{"compound": "HfTiNbC3", "space_group": "Imm2", "method": "PBEsol", "energy of formation [eV/atom]": -0.84}
{"compound": "delafossite AgRhO2", "space_group": "R-3m", "method": "HSE06", "energy of formation [eV/atom]": -0.69}
{"compound": "RaIrAl4", "space_group": "Pmma", "method": "r2SCAN", "energy of formation [eV/atom]": -0.53}
{"compound": "ScPdB3", "space_group": "Cmcm", "method": "r2SCAN", "energy of formation [eV/atom]": -0.62}
{"compound": "Sr5Sn2P6", "space_group": "Pbam", "method": "r2SCAN", "energy of formation [eV/atom]": -1.04}
{"compound": "PtZnSi", "space_group": "F-43m", "method": "r2SCAN", "energy of formation [eV/atom]": -0.47}
{"compound": "Sc8C2N3", "space_group": "C2/m", "method": "r2SCAN", "energy of formation [eV/atom]": -1.26}
{"compound": "Sr3Ir8Ge7Si", "space_group": "P4mm", "method": "r2SCAN", "energy of formation [eV/atom]": -0.61}